Q: What does RPBE give for Ca at the Σ3 (110) twist grain boundary in bcc Mo (one solute atom per 0.84 nm²) (remark: the same calculation in r2SCAN missed its lab check)?
A: The impurity segregation energy from substitutional solution in bulk molybdenum, energetically most favourable site (negative if bound) is -0.03 eV.